- TiGeSi (C2/c), +1.6% biaxial strain in the (001) plane, other dimensions held: GGA-PBE density of states within about 0.2 eV of the Fermi energy 0.361 states/eV per atom
- cesium manganese nickel iodide (Cs2MnNiI6) (P-3m1, No. 164): B3LYP magnetic moment per atom 0.30 μ_B/atom
- AgCuCr3O7 (Fmmm): PBE+U V/N 11.1 Å^3/atom
- lithium palladium gallium fluoride (LiPdGaF6) (P-31c, No. 163), +2% biaxial strain in the (0001) plane: PET-OMat-S (machine-learned potential) V/N 12.1 Å^3/atom
- HfAl intermetallic (P-6m2, No. 187): GGA-PBEsol V/N 19.3 Å^3/atom
- In3NPSb (P3m1): revPBE+D3(BJ) density of states within about 0.2 eV of the Fermi energy 0.189 states/eV per atom
- Al2Ti intermetallic (Immm, No. 71): r²SCAN calculated band gap 0.00 eV
- tin copper oxide (Sn2CuO3) (Cmm2, No. 35): DFT-LDA density of states within about 0.4 eV of the Fermi energy 0.248 states/eV per atom